Compound	Symmetry	Case	Method	Result
(10-10) Sr2Ni3 surface	#164	3.5-Å-thick slab	TM	workfunction 3.26 eV
KCaClBr2	#63	-	SevenNet-0 (machine-learned potential)	Voigt–Reuss–Hill shear modulus 8.84 GPa; VRH-averaged elastic modulus E 22.67 GPa; Poisson's ratio (Hill) 0.282; longitudinal acoustic velocity (polycrystalline average) 3.197 km s⁻¹; polycrystalline shear wave velocity 1.760 km s⁻¹; Debye temperature derived from elastic moduli 184.1 K